With DFT (LDA), we obtain for InGa2 (I4/mmm, no. 139) a mean density of states in a window of roughly ±0.2 eV centred on EF of 0.420 states/eV per atom and a ⟨vF⟩ of 13.01 10⁵ m/s.
With vdW-DF3-opt2, we obtain for GaInAs2 (Pmc2_1, no. 26) an enthalpy of formation of -0.2 eV/atom.
Calculations on Pt2AuSn4 (R-3m, no. 166) (+3% biaxial strain parallel to (0001)) with DFT-PBEsol yield a mean density of states in a window of roughly ±0.2 eV centred on EF of 0.340 states/eV per atom, an E(ε) − E(0) of 21.03 meV/atom and a mean in-plane normal stress in the tension-positive convention of 5.096 GPa.
With DFT-PBEsol, we obtain for Ni2GeSi (P4/nmm, no. 129) (-1.5% biaxial strain parallel to (001)) a volume of 12 Å³/atom.
Calculations on MgLi2SiTe4 (I-42m) with DFT-r2SCAN yield a median ħω of optical transitions of 5.415 eV.
With PET-OMat-S (machine-learned potential), we obtain for Ti8Mn3Ag (P4/mmm, no. 123) a bulk modulus K of 127 GPa.
With HSE12, we obtain for Cu2CaGeS2Se2 (C2, no. 5) a theoretical energy gap of 2.6 eV.
With MS1, we obtain for SrIn (R-3m, no. 166) (initial symmetry R-3m) an enthalpy of formation of -0.4 eV/atom.